FeCu4S4 (I-42m) / PBEsol / mean atomic volume: 16 Å³ per atom
C5As4 (R3c) / HSE06+D3(BJ) / theoretical bandgap energy: 2.8 eV
LuGaSe2 (R-3m) / HSE06 / theoretical smallest valence-to-conduction band gap at the same k-point: 1.894 eV
NbZrTi2N4 (Pmm2) / r²SCAN / λep: 0.558 / average distance an electron travels between collisions at 300 K: 3.869 nm
CdZn3SeTe2S (Pm) / r2SCAN+SOC / formation energy: -0.7 eV per atom
Co4Nb3V (I4/mmm) / PET-OMat-S (machine-learned potential) / transverse wave speed cT in a polycrystalline solid: 2.520 km/s / ΘD (elastic): 354.1 K
YCuNiP2 (I-4m2) / PET-OMat-S (machine-learned potential) (remark: doubtful: the cell is unstable against strain in DFT) / elastic stiffness constant C44: 46.00 GPa / Hill-averaged Poisson ratio: 0.321 / isotropic aggregate VP: 5.495 km/s / transverse wave speed cT in a polycrystalline solid: 2.822 km/s / ΘD (elastic): 384.8 K
SiSO (I212121) / PBEsol / modulus of rigidity (Hill average): 25.56 GPa / Young's modulus (Voigt–Reuss–Hill average): 59.96 GPa / highest phonon frequency at q = 0 for the cell used in the calculation: 955.2 cm⁻¹ / Hill-averaged Poisson ratio: 0.173 / isotropic aggregate VP: 5.295 km/s / transverse wave speed cT in a polycrystalline solid: 3.330 km/s
TaTi2Al4 (I4/mmm) / PET-MAD-S 1.6 (machine-learned potential) / formation energy: -0.3 eV per atom
BaMg4Ga2Pb (P4/mmm) / LDA / electronic density of states near the Fermi level (within about 0.2 eV): 0.340 states/eV per atom
Sc3LiAl2 (P4/mmm) / HSE06 / mean atomic volume: 20 Å³ per atom
Na3Ag3Sb2 (R-3m) / LDA (remark: doubtful: the gap is so narrow that the bands may be inverted) / direction-averaged hole mass mh (harmonic mean): 0.247 mₑ
SrSnZnSb2 (Cmc21), lattice parameters set to BaSnZnSb2 values / r²SCAN (remark: without LO-TO splitting) / top zone-centre optical mode: 152 cm⁻¹
TiRhAs (F-43m) / PET-OMat-S (machine-learned potential) (remark: without LO-TO splitting) / top zone-centre optical mode: 250 cm⁻¹
BaPb2SrO4 (Cmmm) / r²SCAN (remark: doubtful) / conduction-band effective mass: 0.18 mₑ
KF2 (R-3m) / DD-r2SCANH / theoretical bandgap energy: 4.8 eV
ordered NiSn1.25Ge0.75 (P-43m), uniaxial strain ∥ [001]: +2.4% / r2SCAN+SOC / strain-induced change in total energy: 4.081 meV/atom / σ_uniaxial (tensile > 0): 3.017 GPa
MgScIrPt (F-43m) / PBEsol / lowest ω_opt(Γ) (< 0 if imaginary): 123.0 cm⁻¹ / λep: 0.080 / average distance an electron travels between collisions at 300 K: 35.00 nm
InGa3Al2Sb6 (Pmm2) / PET-OMAD-S (machine-learned potential) / ΘD (elastic): 238.7 K
wurtzite-derived Mg2PN3 / LDA (remark: doubtful: it includes the strain energy of another functional's geometry) / formation energy: -1.4 eV per atom
ZrNi6Al (P4/mmm), external pressure of 16 GPa / r²SCAN / lowest ω_opt(Γ) (< 0 if imaginary): 160.2 cm⁻¹
half-Heusler TiPtGe (F-43m) / r²SCAN / mean atomic volume: 18 Å³ per atom
HfCuSi2 (P4/nmm), (001) plane strained biaxially by -2.4% / r²SCAN / cell parameter a: 3.575 Å / c-axis length: 9.201 Å / crystal density: 8.422 g cm⁻³ / average nearest-neighbor distance: 2.492 Å / minimum distance from Hf to its nearest neighbors: 2.685 Å / longest center-to-vertex distance in the Hf coordination polyhedron: 3.049 Å; vs lab value: unstrained HfCuSi2 (AsCuSiZr type, P4/nmm): a = 3.732, c = 8.99 Å (X-ray diffraction)
Cd2ZnSeTe2 (I-4m2), shear strain of +3.6% between the [001] and [100] directions / rev-vdW-DF2 / strain-induced change in total energy: 2.729 meV/atom / σ_shear: 0.758 GPa